Task: estimate the r2SCAN+rVV10 result for CaC2O4·3H2O (P-1).
Answer: root-mean-square displacement of Ca along one axis at 298 K 0.108 Å, root-mean-square displacement of H along one axis at 298 K 0.189 Å, root-mean-square displacement of C along one axis at 298 K 0.114 Å and root-mean-square displacement of O along one axis at 298 K 0.144 Å

Task: estimate the r²SCAN result for NbCu3TeSe3 (No. 160).
Answer: root-mean-square displacement of Cu along one axis at 298 K 0.119 Å, root-mean-square displacement of Nb along one axis at 298 K 0.082 Å, root-mean-square displacement of Te along one axis at 298 K 0.101 Å and root-mean-square displacement of Se along one axis at 298 K 0.101 Å

Task: estimate the r²SCAN result for IrGaInO6 (No. 163).
Answer: root-mean-square displacement of In along one axis at 298 K 0.065 Å, root-mean-square displacement of Ga along one axis at 298 K 0.068 Å, root-mean-square displacement of Ir along one axis at 298 K 0.053 Å and root-mean-square displacement of O along one axis at 298 K 0.074 Å

Task: estimate the r²SCAN result for La3Y2Ga3O12 (Ia-3d).
Answer: root-mean-square displacement of La along one axis at 298 K 0.070 Å, root-mean-square displacement of Y along one axis at 298 K 0.068 Å, root-mean-square displacement of Ga along one axis at 298 K 0.067 Å and root-mean-square displacement of O along one axis at 298 K 0.080 Å

Q: What does r²SCAN give for LaB2C2 (No. 127)?
A: The root-mean-square displacement of La along one axis at 298 K is 0.064 Å, the root-mean-square displacement of B along one axis at 298 K is 0.065 Å and the root-mean-square displacement of C along one axis at 298 K is 0.065 Å.

Q: What does r²SCAN give for Be3Ta (No. 166)?
A: The root-mean-square displacement of Ta along one axis at 298 K is 0.049 Å and the root-mean-square displacement of Be along one axis at 298 K is 0.073 Å.

Q: What does r2SCAN+rVV10 give for Sr3US6 (R-3c)?
A: The root-mean-square displacement of Sr along one axis at 298 K is 0.110 Å, the root-mean-square displacement of U along one axis at 298 K is 0.082 Å and the root-mean-square displacement of S along one axis at 298 K is 0.113 Å.

Task: estimate the r2SCAN+U result for Ca2AlVO5 (Cm).
Answer: root-mean-square displacement of Ca along one axis at 298 K 0.083 Å, root-mean-square displacement of Al along one axis at 298 K 0.064 Å, root-mean-square displacement of V along one axis at 298 K 0.060 Å and root-mean-square displacement of O along one axis at 298 K 0.084 Å

Task: estimate the r²SCAN result for Cr4AlAuS8 (No. 216).
Answer: root-mean-square displacement of Au along one axis at 298 K 0.115 Å, root-mean-square displacement of Al along one axis at 298 K 0.080 Å, root-mean-square displacement of Cr along one axis at 298 K 0.077 Å and root-mean-square displacement of S along one axis at 298 K 0.080 Å

Task: estimate the r2SCAN+rVV10 result for ordered Mg0.25Cd0.75Te (No. 121).
Answer: root-mean-square displacement of Mg along one axis at 298 K 0.145 Å, root-mean-square displacement of Cd along one axis at 298 K 0.154 Å and root-mean-square displacement of Te along one axis at 298 K 0.132 Å

Q: What does r2SCAN+rVV10 give for Ba3OSe2 (No. 15)?
A: The root-mean-square displacement of Ba along one axis at 298 K is 0.132 Å, the root-mean-square displacement of O along one axis at 298 K is 0.116 Å and the root-mean-square displacement of Se along one axis at 298 K is 0.128 Å.

Q: What does r²SCAN give for CaSbAsO6 (P-31c)?
A: The root-mean-square displacement of Ca along one axis at 298 K is 0.081 Å, the root-mean-square displacement of Sb along one axis at 298 K is 0.062 Å, the root-mean-square displacement of As along one axis at 298 K is 0.062 Å and the root-mean-square displacement of O along one axis at 298 K is 0.079 Å.

Q: What does r²SCAN give for AlYTeO6 (No. 163)?
A: The root-mean-square displacement of Y along one axis at 298 K is 0.067 Å, the root-mean-square displacement of Al along one axis at 298 K is 0.063 Å, the root-mean-square displacement of Te along one axis at 298 K is 0.053 Å and the root-mean-square displacement of O along one axis at 298 K is 0.073 Å.

Q: What does r2SCAN+U give for VYO3 (No. 185)?
A: The root-mean-square displacement of Y along one axis at 298 K is 0.062 Å, the root-mean-square displacement of V along one axis at 298 K is 0.066 Å and the root-mean-square displacement of O along one axis at 298 K is 0.074 Å.

Task: estimate the r²SCAN result for U2SiO8·2H2O (No. 70).
Answer: root-mean-square displacement of U along one axis at 298 K 0.086 Å, root-mean-square displacement of H along one axis at 298 K 0.229 Å, root-mean-square displacement of Si along one axis at 298 K 0.077 Å and root-mean-square displacement of O along one axis at 298 K 0.123 Å

Q: What does r²SCAN give for In3MnMg2S8 (No. 12)?
A: The root-mean-square displacement of Mg along one axis at 298 K is 0.104 Å, the root-mean-square displacement of Mn along one axis at 298 K is 0.101 Å, the root-mean-square displacement of In along one axis at 298 K is 0.105 Å and the root-mean-square displacement of S along one axis at 298 K is 0.098 Å.

Task: estimate the r2SCAN+rVV10 result for Cs2PdI2Cl4 (I4/mmm).
Answer: root-mean-square displacement of Cs along one axis at 298 K 0.167 Å, root-mean-square displacement of Pd along one axis at 298 K 0.117 Å, root-mean-square displacement of I along one axis at 298 K 0.145 Å and root-mean-square displacement of Cl along one axis at 298 K 0.153 Å

Task: estimate the r²SCAN result for SrCa5S6 (C2/m).
Answer: root-mean-square displacement of Sr along one axis at 298 K 0.086 Å, root-mean-square displacement of Ca along one axis at 298 K 0.091 Å and root-mean-square displacement of S along one axis at 298 K 0.088 Å

Task: estimate the r²SCAN result for BiLa3O7 (No. 63).
Answer: root-mean-square displacement of La along one axis at 298 K 0.072 Å, root-mean-square displacement of Bi along one axis at 298 K 0.058 Å and root-mean-square displacement of O along one axis at 298 K 0.094 Å

Q: What does r2SCAN+rVV10 give for Ca2O2Br3 (No. 12)?
A: The root-mean-square displacement of Ca along one axis at 298 K is 0.137 Å, the root-mean-square displacement of O along one axis at 298 K is 0.151 Å and the root-mean-square displacement of Br along one axis at 298 K is 0.134 Å.

Task: estimate the r2SCAN+U result for SnMn2CaO6 (No. 146).
Answer: root-mean-square displacement of Ca along one axis at 298 K 0.079 Å, root-mean-square displacement of Mn along one axis at 298 K 0.067 Å, root-mean-square displacement of Sn along one axis at 298 K 0.060 Å and root-mean-square displacement of O along one axis at 298 K 0.079 Å

Task: estimate the r²SCAN result for Na4P3 (No. 63).
Answer: root-mean-square displacement of Na along one axis at 298 K 0.155 Å and root-mean-square displacement of P along one axis at 298 K 0.116 Å

Q: What does r²SCAN give for Gd2ZnTiO6 (P21/c)?
A: The root-mean-square displacement of Gd along one axis at 298 K is 0.072 Å, the root-mean-square displacement of Zn along one axis at 298 K is 0.075 Å, the root-mean-square displacement of Ti along one axis at 298 K is 0.065 Å and the root-mean-square displacement of O along one axis at 298 K is 0.079 Å.

Task: estimate the r²SCAN result for ScAl3N4 (Cm).
Answer: root-mean-square displacement of Sc along one axis at 298 K 0.061 Å, root-mean-square displacement of Al along one axis at 298 K 0.060 Å and root-mean-square displacement of N along one axis at 298 K 0.064 Å